ZrSn2S3Te3 in P3m1
functional: rVV10
density: 5.314 g/cm³
mean distance to the nearest neighbour: 2.789 Å
lattice constant a: 3.917 Å
lattice constant c: 18.99 Å
mean distance from the Sn site to its 6 nearest neighbours: 2.828 Å